Calculated properties

Q: What does r2SCAN+U give for rhombohedral Ag2NiNpO6 [No. 148]?
A: The field gradient Vzz (Ag) is 4.85 ×10²¹ V/m², the field gradient's asymmetry (Ag) is 0.00, the field gradient Vzz (Ni) is 0.12 ×10²¹ V/m², the field gradient's asymmetry (Ni) is 0.00, the quadrupole coupling size (Ni) is 0.456 MHz and the highest NQR line (Ni) is 0.228 MHz.